DFT results

1. YBO3 [P-1, triclinic]: DFT-r2SCAN phonon free energy at 50 K 95 meV atom⁻¹, phonon free energy at 100 K 94 meV atom⁻¹, phonon free energy at 200 K 87 meV atom⁻¹, phonon free energy at 298 K 73 meV atom⁻¹, phonon free energy at 600 K 1 meV atom⁻¹, phonon free energy at 1000 K -145 meV atom⁻¹